Computed values

crystal  symmetry  system  theory  result
Sc$_{6}$AsP$_{2}$S$_{3}$  C2/m  -  r2SCAN meta-GGA  volume per atom 19 Å^3/atom
Y6Ga2Al  P-62m  -  r2SCAN meta-GGA  ħω_p 2.06 eV; root mean square (RMS) electron velocity on the Fermi surface 2.79 ×10⁵ m/s; product of resistivity and mean free path 35.9 ×10⁻¹⁶ Ω m²; ω$_{p}$,min 1.72 eV; highest plasma frequency ω$_{p}$ in any direction 2.61 eV; ρ × λ (best axis) 21.6 ×10⁻¹⁶ Ω m²
CsGa$_{3}$  I$\bar{4}$m2  -  r2SCAN meta-GGA  in-plane electron effective mass m*$_{ab}$ 0.18 m_e; electron effective mass along c 0.37 m_e
Mg2NH  I41/amd  -  r2SCAN meta-GGA  in-plane electron effective mass m*$_{ab}$ 0.37 m_e; electron effective mass along c 0.32 m_e
RbLu(SeO$_{3}$)$_{2}$  P6$_{3}$mc  -  r2SCAN meta-GGA  average Bader volume of Rb 26.2 Å^3; average Bader volume of Lu 11.8 Å^3; average Bader volume of Se 16.3 Å^3; average Bader volume of O 16.7 Å^3
Ag$_{2}$MgCr$_{2}$O$_{8}$  Amm2  -  r2SCAN meta-GGA  modulus of rigidity 14.5 GPa; modulus of elasticity in tension 40.5 GPa; Poisson's ratio 0.40; density ρ 4.37 g/cm3; modulus of hydrostatic compression 63.3 GPa; universal anisotropy index A^U 1.2
LuAg2ScO4  P-3m1  -  r²SCAN shifted to the HSE06 gap  ordinary index n$_{o}$ at 589 nm (E ⊥ c) 2.25; refractive index for 589 nm light polarised parallel to the c-axis 2.15
Sc$_{2}$Ir$_{3}$Si$_{5}$  Ibam  193Ir Mössbauer spectrum  r2SCAN meta-GGA  average Mössbauer isomer shift (IS) referenced to iridium metal 0.78 mm/s
Nb$_{6}$Ru$_{5}$Cu  Immm  -  r2SCAN meta-GGA  average QTAIM charge of Nb 1.07 e; average QTAIM charge of Ru -1.16 e; average QTAIM charge of Cu -0.58 e
Rb2ZnSnCl6  P1  -  r²SCAN+rVV10  n-type DOS effective mass 1.4 m_e; conduction-band effective DOS at 300 K 4e+19 cm^-3; ΔE to next CB 0.82 eV; hole effective mass 1.6 m_e; hole density-of-states effective mass 2.6 m_e; valence band effective density of states N$_{v}$ at 300 K 1e+20 cm^-3
YRuIrGe$_{2}$  I$\bar{4}$m2  -  r2SCAN meta-GGA  compression modulus 157 GPa
VO$_{2}$Te  C2/m  -  r²SCAN+U  reflectivity at 450 nm 58 %; reflectivity at 550 nm 59 %; reflectivity at 633 nm 60 %; reflectivity at 650 nm 60 %